Calculated properties

the study of a defect (r2SCAN, against HSE06's band edges) predicts that Rh on the Sn site in SnBe2GeP4 (I-4, #82) has a ΔE_f of the defect at midgap under optimal growth conditions for its formation of 2.07 eV and an E_form (lowest-energy defect site, midgap E_F, growth conditions favouring the defect) of 2.07 eV. G0W0 from r2SCAN gives lime (CaO) a calculated E_g,dir − E_g (G0W0, no excitonic effects) of 0.45 eV. r²SCAN gives Co5Fe11 (P4/mmm, #123) a V/N of 11.4 A^3/atom. r²SCAN gives Pt9Ho2Ge3 (C2/c, #15) (remark: 4f moments left out) a net magnetization of 0.00 μB/atom. r²SCAN predicts that a (111)-oriented CdSb-type ZnSb surface has a surface formation energy of 0.40 J/m2. r²SCAN gives a (110)-oriented chalcopyrite SnBeAs2 surface (remark: on (110), S nearest to Sn, H to As) a dissociation barrier of adsorbed H2S with the functional used in this calculation of 0.02 eV and an E_TS for H2S dissociation with this run's functional of -0.80 eV. r2SCAN+U predicts that Ni2GaO5B (Pbam, #55) has a modulus of rigidity of 87 GPa and a modulus of elasticity in tension of 227 GPa. r²SCAN predicts that a (100)-oriented cubic FeGe surface has an electron work function of 4.49 eV.